LC-ωPBE gives monoclinic Ag2HfS8Sc2Zr in #12 (remark: doubtful: it includes the strain energy of another functional's geometry) a ΔE_mix vs. Imma ScAgZrS4 and Imma ScAgHfS4 of 0.051 meV atom⁻¹.